Computed values

* gaseous RhCp(N2), name: (cyclopentadienyl)(dinitrogen)rhodium: binary-encounter-Bethe (BEB) theory on G0W0 levels//ωB97X-D3(BJ) (remark: not checked against measurements; a ground state's spin is unsure) σ_ion (total, electron impact, 8 eV) 0.318 Å², σ_ion (total, electron impact, 10 eV) 1.52 Å², σ_ion (total, electron impact, 12 eV) 3.08 Å², σ_ion (total, electron impact, 15 eV) 5.62 Å², σ_ion (total, electron impact, 20 eV) 10.1 Å², σ_ion (total, electron impact, 30 eV) 16.7 Å²